Compound  Space group  Functional  Mean electron mass [electron masses]
Au<sub>3</sub>NbTe<sub>4</sub>  P-43m  r2SCAN+rVV10  1.20
Bi<sub>3</sub>NbO<sub>7</sub>  C222<sub>1</sub>  DFT (r2SCAN)  0.81
PbGa<sub>2</sub>Se<sub>2</sub>S<sub>2</sub>  Cccm  r2SCAN+rVV10  0.42
Cs<sub>2</sub>PuBr<sub>5</sub>Cl  I4mm  r2SCAN+rVV10  20.00
NiRhF<sub>4</sub>  P-1  r2SCAN+U  2.80
Ac<sub>2</sub>HgO<sub>4</sub>  C2/m  DFT (r2SCAN)  0.95
Cs<sub>3</sub>NdSb<sub>2</sub>O<sub>6</sub>  P-3m1  DFT (r2SCAN)  1.60
AgPt<sub>2</sub>Se<sub>4</sub>  P2/m  DFT (r2SCAN)  0.22
LiInPaBr<sub>6</sub>  P-31c  r2SCAN+rVV10  25.00
Y<sub>3</sub>NS<sub>3</sub>  P2<sub>1</sub>/c  DFT (r2SCAN)  1.30
CaAgVO<sub>4</sub>  Pnma  DFT (r2SCAN)  1.70
RbPaOSe<sub>2</sub>  P2<sub>1</sub>/m  r2SCAN+rVV10  34.00